We ran r2SCAN+rVV10 on the band of the bend of OH bonded to Hf and Si (one mode per cell) at the reacting site before the step O-Hf(NEtMe)(OH)2* + H2O → O-Hf(OH)3* + HNEtMe (earlier: Hf(NEtMe)4 binds at O-H and loses NEtMe as HNEtMe, then H2O replaces the grafted group's NEtMe with OH, releasing HNEtMe (twice)) on α-cristobalite SiO2(101) with a single-silanol density of 4.9 nm⁻² (1.6 nm² supercell) (remark: such values missed their lab check in r2SCAN+rVV10) and found that its wave number (harmonic) is 983 1/cm and its harmonic band position after H → D exchange is 773 1/cm.